Computed values

When O₃ on the W-ended clean WC(0001) slab (coverage 1.14 per nm², reacted: split into 3 × O (on W), 2 O-O bonds opened) is calculated with r2SCAN+rVV10 (remark: this method missed its lab check), the reactive adsorption energy relative to the gas-phase molecule (negative = exothermic) is -16.59 eV.

We ran r2SCAN+rVV10 on Hf(NMe2)4 adsorbed on amorphous Ta2O5 with 4.7 OH per nm² (coverage 0.79 per nm², reacted: HfC8H26N4 (with H2 from the surface, on O)) (remark: not checked against measurements; one small patch, and a learned potential made the glass; the surface is metastable, as it has a lower form; other products may be lower) and found that its reactive adsorption energy relative to the gas-phase molecule (negative = exothermic) is -4.31 eV.

When CF₂ adsorbed on bare 4H-SiC(112̄0) (coverage 0.93 per nm², reacted: split into CF (on C and Si) and F (on Si), 1 C-F bond opened) is calculated with HSE06-D3//r2SCAN+rVV10 (remark: the same calculation in r2SCAN+rVV10 missed its lab check; other products may be lower), the reactive adsorption energy relative to the gas-phase molecule (negative = exothermic) is -4.45 eV.

When Si(OEt)4 adsorbed on bare monoclinic HfO2(001) (coverage 0.95 per nm², reacted: split into SiC6H15O3 (on Hf and O) and C2H5O (on Hf), 1 Si-O bond opened) is calculated with ωB97M-V//r2SCAN+rVV10 (remark: not checked against measurements; the surface is metastable, as it has a lower form; other products may be lower), the reactive adsorption energy relative to the gas-phase molecule (negative = exothermic) is -4.58 eV.

When Ti(NMe2)4 adsorbed on GaN(0001), with OH on three in four of the top Ga atoms and H2O on the rest (coverage 0.95 per nm², reacted: TiC8H25N4 (with H from the surface, on O)) is calculated with r2SCAN+rVV10 (remark: not checked against measurements; the slab has an unscreened polarization field; the surface is metastable, as it has a lower form; other products may be lower), the reactive adsorption energy relative to the gas-phase molecule (negative = exothermic) is -1.34 eV.

When HBr adsorbed on bare anatase TiO2(001) (coverage 0.78 per nm², reacted: split into Br (on Ti) and H (on O), 1 Br-H bond opened) is calculated with RPBE-D3//r2SCAN+rVV10 (remark: not checked against measurements; the real surface's reconstruction is left out; the surface is metastable, as it has a lower form; other products may be lower), the reactive adsorption energy relative to the gas-phase molecule (negative = exothermic) is -1.96 eV.

We ran rev-vdW-DF2//r2SCAN+rVV10 on MoF₆ on pristine cubic (bixbyite) Y₂O₃(111) (coverage 0.52 per nm², reacted: split into MoF5 (on O and Y) and F (on Y), 1 Mo-F bond opened) (remark: not checked against measurements; other products may be lower) and found that its reactive adsorption energy relative to the gas-phase molecule (negative = exothermic) is -3.37 eV.

We ran RPBE-D3//r2SCAN+rVV10 on OH adsorbed on AlN(0001), with OH on three in four of the top Al atoms and H2O on the rest (coverage 1.00 per nm², reacted: OH2 (with H from the surface, unbound)) (remark: not checked against measurements; the slab has an unscreened polarization field; the surface is metastable, as it has a lower form) and found that its reactive adsorption energy relative to the gas-phase molecule (negative = exothermic) is -0.91 eV.